Calculated properties

compound & symmetry & theory & remark & result \\
\hline
Ge₂Ni₂Y & I4/mmm, No. 139 & RPBE & not checked against measurements & electron-phonon coupling constant λ 0.434; transport electron-phonon coupling constant λ_tr (along a) 0.514; transport electron-phonon coupling constant λ_tr (along c) 0.423; logarithmic average phonon energy ω_log 11.9 meV \\
L21 GaNi₂Sc & - & DFT-r2SCAN & not checked against measurements; the phonons aren't converged & electron-phonon coupling constant λ 0.496; transport electron-phonon coupling constant λ_tr 0.588; logarithmic average phonon energy ω_log 11.0 meV \\
YCu2Si2 & I4/mmm & DFT-PBEsol & not checked against measurements & electron-phonon coupling constant λ 0.211; transport electron-phonon coupling constant λ_tr (along a) 0.224; transport electron-phonon coupling constant λ_tr (along c) 0.218; logarithmic average phonon energy ω_log 22.1 meV \\
tetragonal YC2 & I4/mmm & RPBE & not checked against measurements & electron-phonon coupling constant λ 0.616; transport electron-phonon coupling constant λ_tr (along a) 0.801; transport electron-phonon coupling constant λ_tr (along c) 0.670; logarithmic average phonon energy ω_log 21.9 meV \\